Ba2MgAg3Zn4 (space group P-4m2), neutral Zn interstitial, 30-atom cell, from the pure elements / r2SCAN meta-GGA (remark: doubtful) / ΔE$_{f}$ 0.34 eV
(110)-oriented AsPSr$_{2}$Zn surface (space group #36), thickness t = 8.2 Å / HISS / computed energy band gap 1.80 eV